DFT results

LaSH (P-6m2) (under an applied pressure of 9 GPa) was studied in WC, where its CBM effective mass equals 0.35 mₑ. TaPbNO₂ (Imma) was studied in DFT (r2SCAN) (remark: doubtful), where its CBM effective mass equals 0.42 mₑ. Measurements on unstrained SnO2 (P42/mnm) find an electron mass of 0.3 m_e (density-of-states). SnO2 (I4/m) (+1.12% shear strain between [100] and [001]) was studied in DFT (r2SCAN), where its CBM effective mass equals 0.31 mₑ. GeH₃F₂NOS (P-1) (under an applied pressure of 0.5 GPa) was studied in HSE06+D3 (remark: doubtful), where its CBM effective mass equals 0.76 mₑ. Within AM05, CsCdInCl6 (P312) is found to have a CBM effective mass of 0.70 mₑ. Li₂K₂SeTe (P4mm) was studied in DFT (r2SCAN), where its CBM effective mass equals 0.30 mₑ. InLaS₂ (R-3m) ((0001) plane strained biaxially by +3%) was studied in DFT-PBEsol, where its CBM effective mass equals 0.89 mₑ. C₂H₈MnN₂O₄Te₂ (P2₁/c) (under an applied pressure of 8 GPa) was studied in hybrid DFT (HSE06), where its CBM effective mass equals 0.63 mₑ. CdNaPS₄ (I-4) was studied in WC, where its CBM effective mass equals 0.49 mₑ. Ba₄Sb₂S (I4/mmm) was studied in r2SCAN+SOC, where its CBM effective mass equals 0.31 mₑ. When CdTe (F-43m) is measured, the electron mass is 0.098 m_e. wurtzite CdTe was studied in hybrid DFT (HSE06), where its CBM effective mass equals 0.10 mₑ. Within rev-vdW-DF2, CaSbS₃ (R-3) is found to have a CBM effective mass of 0.84 mₑ. Al8P2As4BiSb (I-42m) was studied in DFT (r2SCAN), where its CBM effective mass equals 0.32 mₑ. Sr2HfSnO6 (Fm-3m) (at 10 GPa) was studied in LAK, where its CBM effective mass equals 0.49 mₑ. K3TaSe3Te (Cmc21) was studied in DFT (r2SCAN), where its CBM effective mass equals 1.08 mₑ. Within rev-vdW-DF2, AsS₂ (C2/m) is found to have a CBM effective mass of 0.47 mₑ. SnLiNaTeO₆ (R3) was studied in DFT (r2SCAN), where its CBM effective mass equals 0.44 mₑ. Pd₂TiZrSi₂ (P-4m2) was studied in WC (remark: doubtful), where its CBM effective mass equals 0.83 mₑ. orthorhombic Ta₃N₅ (+1% biaxial strain in (100), no Poisson relaxation) was studied in DFT (r2SCAN), where its CBM effective mass equals 0.46 mₑ. B₆NP₅ (Pmm2) ((001) plane strained biaxially by -3%) was studied in r2SCAN+D4, where its CBM effective mass equals 0.37 mₑ. Within DFT (r2SCAN), In₂BeSiN₄ (I-42m) is found to have a CBM effective mass of 0.22 mₑ. IF₅ (Cmc2₁) was studied in HSE06+D3 (remark: doubtful), where its CBM effective mass equals 1.24 mₑ. C₇H₆N₂ (P2₁) (under an applied pressure of 0.5 GPa) was studied in HSE06+D3, where its CBM effective mass equals 2.72 mₑ. Within hybrid DFT (HSE06), Th3P4-type Hf₃N₄ (uniaxially strained by +1.2% along [111]) is found to have a CBM effective mass of 0.38 mₑ.